Sc2RuNi (space group Fm-3m)
functional: DFT (LDA)
atomic volume: 15 Å^3/atom